Crystal	Space group	Method	Surface energy per unit area [J/m²]
monoclinic Ga$_2$Al$_2$GeSb$_2$Te (101)	C2	r2SCAN+rVV10	0.77